{"formula": "α-gallium(III) nitride", "case": "Ti at an interstitial site (Ti_i), charge +2, spin 1, about C3v symmetry, nucleus: Ga with 4 N at 1.82 to 2.12 Å and 1 Ti at 2.34 Å, 2.34 Å from the atom with the most spin, mean of 3 alike", "xc": "HSE06", "remark": "the isotropic part lacks core polarization", "principal ⁶⁹Ga hyperfine value (smallest in size) [MHz]": 20.9, "principal ⁶⁹Ga hyperfine value (middle in size) [MHz]": 23.0, "principal ⁶⁹Ga hyperfine value (largest in size) [MHz]": 45.5}
{"formula": "zinc-blende GaP", "sg": "F-43m", "case": "vacancy of P, charge 0, spin 1/2, about Cs symmetry, nucleus: Ga with 3 P at 2.39 to 2.49 Å, 3.59 Å from the atom with the most spin", "xc": "HSE06", "remark": "this charge is never the stable one; rough, as it's sensitive to the k-mesh; the isotropic part lacks core polarization", "principal ⁶⁹Ga hyperfine value (smallest in size) [MHz]": 278, "principal ⁶⁹Ga hyperfine value (middle in size) [MHz]": 279, "principal ⁶⁹Ga hyperfine value (largest in size) [MHz]": 323}
{"formula": "beta-gallia", "case": "Na on the Ga site (Na_Ga), charge -1, spin 1/2, on the Ga site with 6 O at a mean 2.00 Å, about C1 symmetry, nucleus: Ga with 4 O at 1.81 to 1.90 Å, 1.9 Å from the atom with the most spin", "xc": "HSE06", "remark": "the isotropic part lacks core polarization", "principal ⁶⁹Ga hyperfine value (smallest in size) [MHz]": -76.7, "principal ⁶⁹Ga hyperfine value (middle in size) [MHz]": -80.2, "principal ⁶⁹Ga hyperfine value (largest in size) [MHz]": -84.0}
{"formula": "InGaZnO4", "sg": "P2/m", "case": "Si on Ga's site next to a vacancy of Zn, Ga and Zn ordered in rows, charge 0, spin 1/2, about C1 symmetry, nucleus: Ga with 5 O at 1.87 to 2.18 Å, 1.89 Å from the atom with the most spin", "xc": "HSE06", "remark": "this charge is never the stable one; the isotropic part lacks core polarization", "principal ⁶⁹Ga hyperfine value (smallest in size) [MHz]": -96.3, "principal ⁶⁹Ga hyperfine value (middle in size) [MHz]": -97.9, "principal ⁶⁹Ga hyperfine value (largest in size) [MHz]": -100}